Computed values

According to r²SCAN, NbW₂B (P4₂/n) has a theoretical density of 14.15 g/cm^3, a decomposition energy ΔE_d (compound minus competing phases) of 193 meV per atom, an E_coh per atom of 7.38 eV/atom and a Fermi-level density of states of 0.53 per eV per atom. At the LDA level, AlTaO₄ (I4₁md) shows a theoretical density of 7.48 g/cm^3 and a decomposition energy ΔE_d (compound minus competing phases) of 46 meV per atom. Experimentally, AlTaO4 (alumotantite, Pbcn) has a density of 7.47 g/cm³. At the r2SCAN+rVV10 level, Si2B7C2P7 (P3m1) shows a theoretical density of 3.03 g/cm^3 and an E_coh per atom of 5.63 eV/atom. According to r²SCAN, wurtzite-derived MgGeN₂ has a theoretical density of 4.42 g/cm^3, a decomposition energy ΔE_d (compound minus competing phases) of -255 meV per atom and an E_coh per atom of 4.53 eV/atom. Experimentally, it has a density of 4.41 g/cm³ (X-ray density, X-ray powder diffraction). At the r²SCAN level, Na3H5Se4O16 (P-1) shows a theoretical density of 3.07 g/cm^3, a decomposition energy ΔE_d (compound minus competing phases) of 1 meV per atom and an E_coh per atom of 3.57 eV/atom. At the r²SCAN level, CaBe₃₁Te₃₂ (P4̄3m) shows a theoretical density of 4.91 g/cm^3, a decomposition energy ΔE_d (compound minus competing phases) of 36 meV per atom and an E_coh per atom of 3.48 eV/atom. According to r²SCAN, LiAlSiO₄ (Pnma) has a theoretical density of 3.31 g/cm^3, a decomposition energy ΔE_d (compound minus competing phases) of 50 meV per atom and an E_coh per atom of 6.02 eV/atom. When LiAlSiO4 (eucryptite) is measured, the density is 2.66 g/cm³ (specific gravity, natural mineral). At the r2SCAN+rVV10 level, Nb4Pt4In3Ga (P-43m) shows a theoretical density of 11.09 g/cm^3 and an E_coh per atom of 5.78 eV/atom.